Ti2Ni3Si (P63/mmc), (10-11) surface, no spin; PBEsol; surface energy: 2.5 J/m2
CuIn₃₁Sn₁₆Se₁₆ (P2, No. 3), (101̄) slab; r2SCAN+rVV10; surface energy: 0.5 J/m2
Ga₇Al₂₄CrN₃₂ (Cm, No. 8), (021) slab; r²SCAN (remark: may be polar); surface energy: 2.8 J/m2
Ba₂CuF₆ (Cmce, No. 64), (311) slab; r2SCAN+U+rVV10; surface energy: 0.6 J/m2
ScPd₂In₄ (P4/mmm, No. 123), (001) slab; r²SCAN; surface energy: 1.1 J/m2
RhNb₈Mo₃O₃₂ (P1, No. 1), (001) slab; r²SCAN; surface energy: 0.8 J/m2
Cu₂ZrSn (P6₃/mmc, No. 194), (101̄2) slab; PBEsol; surface energy: 1.6 J/m2
Ti₅Rh₆Al (Immm, No. 71), (112) slab; r²SCAN; surface energy: 2.2 J/m2
ZnAlSbTe (P3m1, No. 156), (112̄0) slab; r2SCAN+rVV10; surface energy: 0.6 J/m2
ScTe (P6₃/mmc, No. 194), (202̄3) slab; r²SCAN (remark: perhaps lowered by a distortion); surface energy: 0.7 J/m2
ZrAuAl (P6₃mc, No. 186), (0001) slab; r²SCAN; surface energy: 1.8 J/m2
Ba₃Nb₄O₁₂ (Im3̄m, No. 229), (100) slab; r²SCAN; surface energy: 1.1 J/m2
Ba₈In₈O₁₉ (Cm, No. 8), (201) slab; r²SCAN (remark: may be polar); surface energy: 0.9 J/m2
LuAl₃C₃ (P6₃/mmc, No. 194), (0001) slab; r2SCAN+rVV10 (remark: may be polar); surface energy: 2.2 J/m2
AlB2-type ZrB₂, (101̄1) slab; r²SCAN; surface energy: 2.9 J/m2
Bi2InTe4 (R-3m), (0001) surface; LDA; surface energy: 0.2 J/m2